We ran HSE06 on Cd replacing Mg in tetragonal AlIn2MgSr (#119) (1 out of 5) and found that its substitution energy is 0.12 eV.
When Pd replacing Pt (site 3 of 4) in tetragonal In2Pt9W (#123) (1 out of 18) is calculated with AM05, the density of states within about 0.4 eV of the Fermi level is 0.513 states/eV per atom.